| Formula | Symmetry | Method | Remark | Heat of formation [eV atom⁻¹] |
|---|---|---|---|---|
| tetragonal Heusler FeRh2Sb | - | TM | doubtful: it includes the strain energy of another functional's geometry | -0.33 |
| In2ZnHfN4 | Pm | MACE-MPA-0 (machine-learned potential) | - | -0.41 |
| NbPt2Se3Te3 | P3m1 | r2SCAN+D3(BJ) | - | -0.44 |
| In2Al3N4As | R3m | PBEsol | - | -0.64 |